Crystal & Symmetry & System & Theory & Result \\
\hline
ordered Hf$_{0.5}$Zr$_{0.5}$Mo$_{2}$O$_{8}$ & C2 & +1% biaxial strain in (001), no Poisson relaxation & DFT-r2SCAN & mean nearest-neighbour distance 1.834 Å; shortest center-to-vertex distance in the Hf coordination polyhedron 2.122 Å; maximum distance from Hf to its first-shell neighbors 2.314 Å \\
Nb$_{2}$Sn$_{3}$Se$_{10}$ & C2/m & fixed Nb$_{2}$Sn$_{3}$S$_{10}$ cell & r²SCAN+D3(BJ) & mean nearest-neighbour distance 2.589 Å; average first-shell bond length around the Se site 2.630 Å \\
IrSbSe & P21/c & on the lattice of IrSbTe & DFT-r2SCAN & mean nearest-neighbour distance 2.654 Å; mean Se-site bond distance (CN = 4) 2.700 Å \\
SbGa$_{3}$Se$_{4}$Te$_{2}$ & Cm & +1.6% [100] uniaxial strain, lateral dimensions fixed & DFT-r2SCAN & mean nearest-neighbour distance 2.466 Å; shortest center-to-vertex distance in the Ga coordination polyhedron 2.381 Å; maximum distance from Ga to its first-shell neighbors 2.679 Å \\
ordered In$_{0.5}$Al$_{0.5}$As$_{0.5}$Sb$_{0.5}$ & P4/mmm & fixed InGaAsSb cell & DFT-r2SCAN & mean nearest-neighbour distance 2.846 Å; mean Al-site bond distance (CN = 6) 2.870 Å \\
Cu$_{2}$PbSeS$_{2}$ & Cc & fixed Cu$_{2}$GeSeS$_{2}$ cell & DFT-PBEsol & mean nearest-neighbour distance 2.235 Å; mean Pb-site bond distance (CN = 4) 2.560 Å \\
Mg$_{2}$Ir$_{3}$Ga & R-3m & fixed Mg$_{2}$Co$_{3}$Ga cell & DFT-r2SCAN & mean nearest-neighbour distance 2.585 Å; mean Ir-site bond distance (CN = 6) 2.452 Å \\
MgGaF$_{5}$ & C2/c & -3.6% biaxial strain in (100), no Poisson relaxation & DFT-HSE06 & mean nearest-neighbour distance 1.857 Å; shortest center-to-vertex distance in the F coordination polyhedron 1.827 Å; maximum distance from F to its first-shell neighbors 1.964 Å \\
Mn$_{3}$Sb & Cmcm & fixed Mn$_{3}$As cell & DFT-r2SCAN & mean nearest-neighbour distance 2.644 Å; mean Sb-site bond distance (CN = 9) 2.722 Å \\
YNi$_{2}$Ge$_{2}$ & P4/nmm & fixed YPt$_{2}$Ge$_{2}$ cell & DFT-r2SCAN & mean nearest-neighbour distance 2.636 Å; average first-shell bond length around the Ni site 2.485 Å \\
YZnAl$_{4}$ & F-43m & fixed YMgAl$_{4}$ cell & DFT-r2SCAN & mean nearest-neighbour distance 2.896 Å; mean Zn-site bond distance (CN = 16) 3.248 Å \\
AgCu$_{4}$NiSn$_{2}$ & Pmm2 & -3% [010] uniaxial strain, lateral dimensions fixed & DFT-r2SCAN & mean nearest-neighbour distance 2.585 Å; shortest center-to-vertex distance in the Ag coordination polyhedron 2.658 Å; maximum distance from Ag to its first-shell neighbors 2.951 Å \\